## Ti(NMe2)4 adsorbed on a free monolayer of MoS2, coverage 0.72 × 10¹⁴ cm⁻², molecular state
r2SCAN+rVV10 results
shortest non-bonded adsorbate H to surface S distance: 2.79 Å
maximum change in Ti–N bond length upon adsorption: -0.016 Å